Calculations on Na4Cl3F [Pm-3m, no. 221] with DFT (PBEsol) (remark: doubtful: the cell and its end members may not have kept one structure) yield an excess enthalpy over a mechanical mixture of Fm-3m NaCl and Fm-3m NaF of 80.50 meV/atom.